Computed values

compound & symmetry & case & theory & interatomic distance d_P–O from the defect P, averaged over 4 adjacent O atoms [Å] & interatomic distance d_B–O from the defect B, averaged over 3 adjacent O atoms [Å] \\
\hline
α-quartz SiO2 & P3221 & B on Si's site next to P on Si's site, charge +1, C1 symmetry & RPBE at r2SCAN's lattice & 1.553 & 1.453 \\